First-principles data

Task: estimate the r2SCAN meta-GGA result for a neutral iron monovacancy in tetragonal ScFe4Al8 (I4/mmm) (Fe-rich regime).
Answer: energy of formation 1.91 eV

Task: estimate the r2SCAN meta-GGA result for the (101) surface of CdGa2SiN4 (I-42m).
Answer: γ_surf 2.16 J m-2

Task: estimate the r2SCAN meta-GGA result for cubic Y12Ni6Bi (Im-3).
Answer: theoretical energy gap 0.00 eV

Q: What does r2SCAN+U give for orthorhombic In11TiW12O48 (Cmmm) (remark: the magnetic order is undecided)?
A: The magnetic moment is 0.18 Bohr magnetons per atom.